Computed values

When an O atom (bonded to 3 Ga at 1.87 to 1.98 Å) in gallium zinc oxide (amorphous, 5 Ga per 1 Zn) (quenched sample no. 6, free of defects) is calculated with r2SCAN with semicore states (remark: such values missed their lab check; a learned potential made the glass), the C_Q (e²qQ/h) of ¹⁷O is 4.40 MHz. We ran r2SCAN+rVV10 on an α-In2Se3-type monolayer of AlGaSeTe2 (Te-Al-Se-Ga-Te from the bottom) (the polar form is the one with its fourfold metal below, in a form with sixfold metals and the middle anion centred (AbCaB), on its own relaxed lattice) (remark: not checked against measurements; the gap closes away from the polar form, so it's sensitive to the k-mesh; the polar form is unstable) and found that its ΔE relative to the polar phase is 377.51 meV per 5-atom cell. We ran r2SCAN+rVV10//rev-vdW-DF2 on the reaction SiH2Cl2* → SiH2Cl* + Cl* on Si-terminated TaSi2(10-12) precovered with 3.9 N(CH3)2 per nm² (1.53 nm² cell) (remark: the same calculation in rev-vdW-DF2 missed its lab check on clean surfaces' barriers; the layer rearranges into a higher form than its reference, and a lower one may exist; further bonds break past the saddle) and found that its reverse Ea relative to isolated adsorbed products is 1.46 eV and its ETS relative to the gas-phase reactant is 0.57 eV. We ran ωB97M-V/SMD//B3LYP-D4 on the aqueous cleavage of the Ge-F bond of Ge(OH)3-F by HF with H3O⁺ (3 further explicit waters, etchant at 1 mol/L, its parts already together, associative path) (remark: this method missed its lab check) and found that its ΔG of the reactant complex vs. separated reactants (25 °C) is 24.4 kJ mol⁻¹, its relative Gibbs energy of TS1 (Ge-F bond forming and H transfer, 25 °C, separated reactants taken as zero) is 33.0 kJ mol⁻¹, its ΔG(INT) vs. separated reactants (adduct, 25 °C) is 7.8 kJ mol⁻¹, its ΔG‡ of the second TS (Ge–F scission with H transfer, 25 °C) measured from the separated reactants is 30.0 kJ mol⁻¹ and its G(product complex) − G(separated reactants) at 25 °C is 25.8 kJ mol⁻¹. We ran GGA-PBEsol on Sc impurity at the Σ9 (221)[11̄0] symmetric tilt grain boundary in body-centered cubic Mo (0.89 nm² per solute atom) (remark: only its sign in r2SCAN was checked against measurements) and found that its Rice-Wang change in work of separation per solute atom, solute left in its as-cleaved position (negative if embrittling) is -0.08 eV. When F_O in amorphous In-Ga-Zn-O (In:Ga:Zn = 4:1:1) is calculated with HSE (remark: a learned potential made the glass; not checked against measurements; the sites that gave a value needn't be typical), the σ(ΔE_rxn) over sites for filling V_O from ½F₂ (q = +2 → +1, EF = EC) is 0.34 eV. When the gas-phase reaction MnCp2 + NH3 → MnCp(NH2) + CpH is calculated with ωB97M-V//PBE0-D3(BJ) (remark: not checked against measurements; a ground state's spin is unsure), the Gibbs free energy of reaction at 500 K and 1 bar is 61 kJ mol⁻¹ and the Gibbs free energy of reaction at 700 K and 1 bar is 53 kJ mol⁻¹. We ran LDA on r2SCAN+rVV10 geometries on a slab model of the orthorhombic Pca21 Hf₀.₅Zr₀.₅O₂ (001) surface (free-standing, 6 cation layers) (alternating hafnium and zirconium planes, polar c axis, 1 H₂O taken up for every 26 Å² of each face, faces designated by the polarization as cut) (remark: not checked against measurements; the film left that phase as it relaxed, and what it became depends on the search; sensitive to the arrangement of H) and found that its difference in vacuum energy level, positively poled face minus negatively poled face is -0.41 eV. We ran r2SCAN with a full core hole on the mean spectrum of 8 random O atoms in a-In–Ga–Zn–O with cation ratio In:Ga:Zn = 1:2:1 (pristine structure from quench run 5, 1 eV line broadening, absolute energy scale set by the measured peak of ZnO) (remark: not checked against measurements; a learned potential made the glass) and found that its σ_peak of the O K-edge absorption (single peak) is 0.94 Mb. When Os incorporated on the Zr sublattice (Os(Zr)) in monoclinic ZrO₂ (charge 0, spin 1, about C1 symmetry, nucleus: Zr with 7 O at 2.04 to 2.31 Å, 3.41 Å from the atom with the most spin) is calculated with PBEsol on HSE06 geometries (remark: not checked against measurements), the e²qQ/h (⁹¹Zr) is -26.7 MHz. When SiF/Rh(100) (A = 1.16 nm²) is calculated with RPBE//rev-vdW-DF2, the average formation energy per adsorbate at a coverage of 0.9 nm⁻², relative to gas-phase HF, SiH₄ and H₂ is -3.28 eV, the average formation energy per adsorbate at a coverage of 5.2 nm⁻², relative to gas-phase HF, SiH₄ and H₂ is -3.32 eV, the average formation energy per adsorbate at a coverage of 7.7 nm⁻², relative to gas-phase HF, SiH₄ and H₂ is -3.24 eV, the average formation energy per adsorbate at a coverage of 10.3 nm⁻², relative to gas-phase HF, SiH₄ and H₂ is -2.98 eV, the average formation energy per adsorbate at a coverage of 11.2 nm⁻², relative to gas-phase HF, SiH₄ and H₂ is -2.83 eV and the average formation energy per adsorbate at a coverage of 12.0 nm⁻², relative to gas-phase HF, SiH₄ and H₂ is -2.67 eV. We ran r²SCAN on an O atom (bonded to 3 In and 1 Zn; 2.34 Å from the defect) at an O vacancy holding two H (charge +2; as one H on metal and a hydroxyl; the missing O was bonded to 3 In; nearest metals In at 2.0 Å, In at 2.1 Å, In at 2.3 Å, Zn at 3.4 Å and In at 3.6 Å) in indium zinc oxide (amorphous, 5 In per 1 Zn) (remark: such values missed their lab check; a learned potential made the glass; the sign means little, as η is near 1) and found that its C_Q (e²qQ/h) of ¹⁷O is -1.06 MHz and its asymmetry parameter of the nuclear quadrupole interaction is 0.94.